DFT results

PET-OMAD-S (machine-learned potential) predicts that the barium strontium hafnium oxide BaSrHf2O6 (space group P4/mmm, #123) (lattice parameters set to BaSrTi2O6 values) has a B0 of 304 GPa.
HSE06@PBE gives a sheet of Mo2S3Se (remark: doubtful) an ionisation energy of 5.65 eV.
DFT (PBE) gives GeSi2N4 (space group Pm, #6) (biaxial ε∥ = -0.8%, (001) plane) an average volume per atom of 11.2 Å³/atom.
DFT (PBEsol) gives Sn2Si3CGe4 (space group R3m, #160) (P = 6 GPa) a density of states within about 0.2 eV of the Fermi energy of 0.168 states/eV per atom.